DFT results

sodium fluoride (P6_3/mmc) | PBE | magnetic moment: 0.00 μB per atom
Mn2RbP2H (Cmcm) | r²SCAN | magnetic moment: 0.00 μB per atom
anti-Th3P4-type La4Sb3 | r²SCAN | magnetic moment: 0.00 μB per atom
Au2SrO2 (I4_1/amd) | PBE | magnetic moment: 0.00 μB per atom
Hg3Cs2Te4 (P4_2/mcm) | r2SCAN+rVV10 | magnetic moment: 0.00 μB per atom
CdTl3SbO5 (P1) | r2SCAN+rVV10 | magnetic moment: 0.00 μB per atom
Be4Ru4La (P4_2/n) | r²SCAN | magnetic moment: 0.00 μB per atom
ZnLiF3 (Pnma) | PBEsol | magnetic moment: 0.00 μB per atom
Be3S2O8Cl2 (I-4) | HSE06 | magnetic moment: 0.00 μB per atom
Ga2Rh2Ge (P-4c2) | PBE | magnetic moment: 0.00 μB per atom
Rb2PtBrCl3 (Amm2) | HSEsol | magnetic moment: 0.00 μB per atom
BeNi3Ho5 (C2/m) | r²SCAN (remark: 4f moments left out) | magnetic moment: 0.00 μB per atom